r2SCAN gives tetragonal barium copper arsenide (BaCu2As2) [#129] a V/N of 19.9 Å^3/atom.
PBEsol predicts that CuAgGeS2Te [Cm] (+3% biaxial strain in the (010) plane) has a computed band gap Eg of 0.00 eV.
HSE06 predicts that monoclinic Cd3 Mg1 S1 Te3 [#6] has a computed band gap Eg of 1.33 eV.
MACE-MPA-0 (machine-learned potential) gives Li3PSSe3 [Cm] (remark: without LO-TO splitting) an ω_max(Γ) of 464 cm^-1.
HSEsol predicts that hexagonal titanium tantalum nitride (TiTa3N4) [#187] has a N(E) within ~0.2 eV of EF of 0.314 states/eV per atom.
r2SCAN gives tetragonal iron copper nitride (FeCuN) [#129] (at 12 gigapascals) a N(E) within ~0.2 eV of EF of 0.508 states/eV per atom, a spin polarisation in the vicinity of the Fermi level of -16.59 % and a maximum spin magnetic moment on a single atom of 3.010 Bohr magnetons.
PBEsol predicts that tetragonal As2 Cs1 Mg4 P1 [#123] (at 1.5 gigapascals) has a computed band gap Eg of 1.04 eV.
HSE12s gives hexagonal Al1 N2 S1 Ti4 [#187] (at the lattice parameters of Ti4AlC2S) a computed band gap Eg of 0.00 eV.
PET-MAD-S 1.6 (machine-learned potential) gives CaMo2O5 [P21/m] a V/N of 13.0 Å^3/atom.
r2SCAN gives monoclinic cesium gold copper arsenide (Cs4AuCuAs2) [#12] (at 2 gigapascals) a d_max from Cs to its first coordination shell of 4.210 Å and a change in cell volume of -8.588 %.
PBEsol predicts that orthorhombic strontium hafnium oxide (SrHfO3) [#63] (+1.5% isotropic strain within the (010) plane) has a V/N of 13.8 Å^3/atom.
PBEsol gives Y2MoO2 [I4/mmm] (remark: not the ground state) a lowest ω_opt(Γ) (< 0 if imaginary) of 92.87 cm^-1.
r²SCAN+rVV10 predicts that orthorhombic ordered TlI0.5Cl0.5 [#38] (+1% biaxial (001) strain at constant perpendicular cell length) (remark: without LO-TO splitting) has an ω_max(Γ) of 109 cm^-1.
r2SCAN gives hexagonal Sc3NiGa2Al3 intermetallic [#189] a formation energy of -0.75 eV atom⁻¹.
PBEsol predicts that tetragonal CaNb2Ru3 intermetallic [#123] has a D_calc of 8.705 g/cm³, an average distance from each atom to its closest neighbor of 2.708 Å, a lattice parameter a of 3.162 Å, a unit-cell edge length c of 10.10 Å and an average distance from the Ca site to its 14 nearest neighbors of 3.136 Å.
HSE06 predicts that rhombohedral S1 Se2 Sn5 Te2 [#160] has a computed band gap Eg of 0.36 eV.